Calculated properties

SrCaMgPBi (space group Cmc21) by hybrid DFT (HSE06) → mass per unit volume 4.436 g/cm^3, average nearest-neighbor distance 2.816 angstrom, length of lattice vector a 4.461 angstrom, b lattice parameter 16.86 angstrom, c 7.807 angstrom, average nearest-neighbor distance around Bi (CN = 8) 3.248 angstrom
K2MgH3F (space group Immm) by HISS → theoretical E$_{g}$ (direct) 5.535 eV, m$_{h}$* (harmonic average over directions) 1.613 m0
Li2OsCl6 (space group R-3), Ni substituting for Li, 1 in 8 by r2SCAN+rVV10 → length of lattice vector a 6.147 angstrom, c 17.08 angstrom, ⟨d⟩ from the doped site to its 6 NNs 2.406 angstrom, relative change in volume per atom -0.268 %
tetragonal Y$_{5}$GeTe$_{4}$ (space group #87), (0 0 1) face, 9.0 Å slab by DFT (PBEsol) → DOS near E$_{F}$ (about ±0.2 eV) 0.442 states/eV per atom
monoclinic Ag$_{2}$Zn$_{8}$Ga (space group #12), (0 0 1) face, 19.0 Å slab by HISS → vacuum work function 4.12 eV
orthorhombic HfAuIn (space group #63), (0 0 1) face, 5.1 Å slab by hybrid DFT (HSE06) → DOS near E$_{F}$ (about ±0.2 eV) 0.567 states/eV per atom
hexagonal Cu$_{3}$Sn (space group #194), W-for-Sn substitution, 16.7% W-doped by DFT (PBEsol) → DOS near E$_{F}$ (about ±0.4 eV) 0.364 states/eV per atom
rhombohedral ordered Mg$_{0.2}$Zn$_{0.8}$O (space group #160), N-for-O substitution (site 2 of 5), 1 in every 20 substituted by DFT (r2SCAN) → substitution energy 4.72 eV
tetragonal TiPtAu (space group #107), (1 1 0) face, 4.7 Å slab by DFT (r2SCAN) → DOS near E$_{F}$ (about ±0.2 eV) 0.767 states/eV per atom
monoclinic Ca$_{2}$Cu$_{2}$Ga (space group #15) by DFT (PBEsol) → B$_{0}$ 55 GPa
hexagonal MgCu$_{3}$Zn$_{2}$ (space group #194), (10$\bar{1}$0) face, 10.8 Å slab by optPBE-vdW → DOS near E$_{F}$ (about ±0.2 eV) 0.365 states/eV per atom
tetragonal YBiO$_{2}$F$_{2}$ (space group #115), neutral Y-site vacancy, 24 atoms per supercell, pure elements as reference by DFT (PBEsol) → formation enthalpy 10.21 eV
orthorhombic CsCuSe (space group #63), (1 0 0) face, 5.4 Å slab by HISS+SOC (remark: doubtful: it includes the strain energy of another functional's geometry) → surface energy per unit area 0.18 J/m^2
cubic Ag$_{3}$AuSn$_{4}$Sb$_{4}$ (space group #215) by AM05 → isotropic shear modulus μ (Hill approximation) 4.20 GPa, Hill Young's modulus E$_{H}$ 12.35 GPa, largest normal-mode wavenumber at the simulation cell's Brillouin-zone center 124.4 cm⁻¹, mixing energy relative to AgSnSb and AuSnSb in the F$\bar{4}$3m structure 1.347 meV per atom, VRH Poisson's ratio 0.469, longitudinal sound velocity v$_{l}$ (polycrystalline) 2.991 km s⁻¹
Hf$_{4}$Se, (100)-oriented film, thickness ≈ 8 Å by DFT (LDA) → DOS near E$_{F}$ (about ±0.2 eV) 1.204 states/eV per atom
tetragonal Hf$_{4}$CoZn (space group #123) by hybrid DFT (HSE06) → magnetic moment 0.17 μ_B/atom
hexagonal InSn (space group #187), (11$\bar{2}$0) face, 9.7 Å slab by DFT (r2SCAN) → vacuum work function 4.06 eV
TaCrGe, (10$\bar{1}$0)-oriented film, thickness ≈ 12 Å, indices referred to the ordered cell, Nb substituted for the outermost Ta by DFT (PBEsol) → magnetic moment 0.27 μ_B/atom
tetragonal Ca$_{2}$AgCu$_{3}$P$_{4}$ (space group #115), Sb-for-P substitution (site 3 of 3), 25% Sb-doped by DFT (r2SCAN) → DOS near E$_{F}$ (about ±0.4 eV) 0.327 states/eV per atom
TiPdIn (space group P63/mmc), neutral N interstitial, 36-atom cell, from the pure elements by r2SCAN+SOC (remark: doubtful: it includes the strain energy of another functional's geometry) → formation enthalpy 0.03 eV
tetragonal Mg$_{2}$AgGaSe$_{4}$ (space group #121), (1 0 0) face, 11.9 Å slab by HISS → theoretical VBM–CBM gap 2.28 eV
hexagonal HfPdAs (space group #189), (10$\bar{1}$0) face, 17.2 Å slab by DFT (PBEsol) → theoretical VBM–CBM gap 0.00 eV
rhombohedral ordered In$_{0.6}$Ga$_{0.4}$As$_{0.8}$Sb$_{0.2}$ (space group #160), (11$\bar{2}$0) face, 8.5 Å slab by r2SCAN+rVV10 → surface energy per unit area 0.59 J/m^2
trigonal TaNbC (space group #156), neutral Ta-site vacancy, 27 atoms per supercell, pure elements as reference by DFT (PBEsol) → formation enthalpy 5.24 eV